carbon bisulfide (space group Pbcn); DD-RSH-CAM; calculated smallest direct gap: 5.296 eV
C10H4Br4N2 (space group Cc), at 6 GPa; rVV10 (remark: doubtful: the cell isn't fully relaxed); electron effective mass: 2.07 m_e
Pb3SnSSe3 (space group I4mm); PBEsol; reflectance at 589 nm: 57.45 %; refractive index at 589 nm: 5.722; extinction coefficient at 589 nm: 2.933; refractive index at 193 nm: 1.120; extinction coefficient at 193 nm: 1.442
ordered RuGe0.4Si0.6 (space group P2/m); MACE-MPA-0 (machine-learned potential); formation energy: -0.47 eV/atom
As4SiS8 (space group F-43m), pressure: 4.5 GPa; r2SCAN; lattice constant a: 10.20 Å; density: 3.657 g/cm³; mean distance to the nearest neighbour: 2.291 Å; mean distance from the Si site to its 4 nearest neighbours: 2.105 Å
Pb4MgSSe4 (space group I4/m), pressure: 3 GPa; HSE06; electron effective mass: 0.20 m_e
TaTi2 (space group Fd-3m); PET-OMat-S (machine-learned potential); shear modulus (Hill average): 12.76 GPa; Young's modulus (Hill average): 36.95 GPa; elastic constant C11: 148.8 GPa; elastic constant C12: 101.8 GPa; elastic constant C44: 8.28 GPa; Poisson's ratio (Hill average): 0.448
Fe-Co-Pd-Ni compound Fe2CoPdNi4 (space group P4/mmm); LDA; orbital moment of the most magnetic element: 0.066 μB; Poisson's ratio (Hill average): 0.302; longitudinal speed of sound in a polycrystal: 6.314 km/s; transverse speed of sound in a polycrystal: 3.361 km/s; elastic Debye temperature: 505.4 K